Compound  Symmetry  Functional  Remark  Top optical phonon [cm-1]
Mo3SSe7W  P3m1  rVV10  without LO-TO splitting  407